Stillinger-Weber (force field) predicts that Hg3ZnSTe3 in R3m has an elastic stiffness c44 of 14.72 GPa, a ν_H of 0.350, a v_L (polycrystal) of 3.089 km s⁻¹, a transverse elastic wave velocity in the polycrystal of 1.483 km s⁻¹ and a Debye temperature from elastic wave velocities of 159.9 K.
HSE predicts that ZnGaAsS in R3m (+1.6% (0001) biaxial strain, out-of-plane dimension fixed) has a calculated energy gap of 1.71 eV.